First-principles data

Formula	System	Theory	Remark	Result
(CH3)3CNH2_ad on the ruthenium (0001) facet already bearing Cp ligands at a surface density of 1.9 nm⁻²	1.59 nm² of surface per periodic cell	r²SCAN+rVV10//rev-vdW-DF2	the same calculation in rev-vdW-DF2 missed its lab check on clean surfaces	E_ads (negative if bound) -1.22 eV
SiH3N(CH3)2 on CoSi(100) (Co/Si termination) precovered by N,N′-dimethylacetamidinate at 3.2 per nm²	1.56 nm² cell, Me-amd: N,N'-dimethylacetamidinate	RPBE//rev-vdW-DF2	the same calculation in rev-vdW-DF2 missed its lab check on clean surfaces; it may split as it lands; the layer has a lower arrangement that the search missed	E_ads (negative if bound) 1.29 eV
CH2NH adsorbed on Al-terminated D023-ZrAl3(110)	-	RPBE//rev-vdW-DF2	the same calculation in rev-vdW-DF2 missed its lab check	E_ads (negative if bound) -1.08 eV; formation energy taking CH4(g), NH3(g) and H2(g) as reference states 1.38 eV
BH3 adsorbed on Rh(211) precovered with 10.3 B per nm²	1.07 nm² cell	RPBE//rev-vdW-DF2	the same calculation in rev-vdW-DF2 missed its lab check on clean surfaces	E_ads (negative if bound) -1.95 eV; ΔΔE_ads vs. clean surface (positive = weaker binding) 0.20 eV
I adatom on Ir(111) precovered with 11.6 F atoms per nm²	1.03 nm² of surface per periodic cell	optB88-vdW//rev-vdW-DF2	the same calculation in rev-vdW-DF2 missed its lab check on clean surfaces	E_ads (negative if bound) -3.60 eV; ΔΔE_ads vs. clean surface (positive = weaker binding) -0.58 eV
SiH3Cl adsorbed on Si-terminated IrSi(011) (axes b < a < c) precovered with 4.4 PF3 per nm²	1.57 nm² of surface per periodic cell	rev-vdW-DF2	this method missed its lab check on clean surfaces	E_ads (negative if bound) -0.27 eV
Cl adatom on Si-terminated NiSi2(111) at an Cl precoverage of 5.2 nm⁻²	1.15 nm² of surface per periodic cell	r²SCAN+rVV10//rev-vdW-DF2	the same calculation in rev-vdW-DF2 missed its lab check on clean surfaces	E_ads (negative if bound) -3.41 eV; ΔΔE_ads vs. clean surface (positive = weaker binding) 0.26 eV
Si3H8 adsorbed on Si-terminated CoSi2(111) precovered with 1.8 PF3 per nm²	1.12 nm² cell	optB88-vdW//rev-vdW-DF2	the same calculation in rev-vdW-DF2 missed its lab check on clean surfaces	E_ads (negative if bound) -0.76 eV; ΔΔE_ads vs. clean surface (positive = weaker binding) -0.13 eV
AlHF2 adsorbed on Pt(111)	-	RPBE//rev-vdW-DF2	the same calculation in rev-vdW-DF2 missed its lab check	E_ads (negative if bound) -0.25 eV; formation energy relative to Al(s), HF(g) and H2(g) -2.33 eV
SiH2I2 on MnP-type RhSi(011) (axes b < a < c), Si termination, precovered with 12.6 Si per nm²	1.58 nm² of surface per periodic cell	RPBE//rev-vdW-DF2	the same calculation in rev-vdW-DF2 missed its lab check on clean surfaces; the search may have missed a lower arrangement of the layer	E_ads (negative if bound) 0.29 eV
Ti(CH3)Cl3 adsorbed on Al-terminated γ-TiAl(110) precovered with 3.7 CH3CH(CH2)CH3 per nm²	1.37 nm² of surface per periodic cell	optB88-vdW//rev-vdW-DF2	the same calculation in rev-vdW-DF2 missed its lab check on clean surfaces; the layer rearranges into a higher form than its reference, and a lower one may exist; may include a further rebuilding of the surface	E_ads (negative if bound) -0.58 eV; ΔΔE_ads vs. clean surface (positive = weaker binding) 1.81 eV
CH3 adsorbed on Si-terminated tetragonal MoSi2(112) precovered with 6.5 CH3 per nm²	1.24 nm² of surface per periodic cell	rev-vdW-DF2	this method missed its lab check on clean surfaces; the surface itself rearranges; the layer rearranges into a higher form than its reference, and a lower one may exist; the layer has a lower arrangement that the search missed; may include a further rebuilding of the surface	E_ads (negative if bound) -1.41 eV; ΔΔE_ads vs. clean surface (positive = weaker binding) 1.43 eV
adsorbed CH3F on θ-CuAl2(101) with mixed Al/Cu termination	-	r²SCAN+rVV10//rev-vdW-DF2	the same calculation in rev-vdW-DF2 missed its lab check	E_ads (negative if bound) -0.23 eV; formation energy taking CH4(g), HF(g) and H2(g) as reference states 0.97 eV
O2 on the clean SrO-terminated tetragonal SrTiO3(001) surface	0.83 intact molecules per nm²	rev-vdW-DF2//r²SCAN+rVV10	not checked against measurements; the real surface's reconstruction is left out	adsorption energy E_ads (negative = exothermic) -0.26 eV
MeOH adsorbed on InP(100)-(2×2), ending in P dimers with one H each	0.72 intact molecules per nm²	HSE06-D3//r²SCAN+rVV10	not checked against measurements	adsorption energy E_ads (negative = exothermic) -0.49 eV
RuCl2(CO)3 adsorbed on Cl-precovered (3.7 nm⁻²) Al-terminated RuAl(100)	1.07 nm² of surface per periodic cell	rev-vdW-DF2	this method missed its lab check on clean surfaces; the search may have missed a lower arrangement of the layer	E_ads (negative if bound) -4.10 eV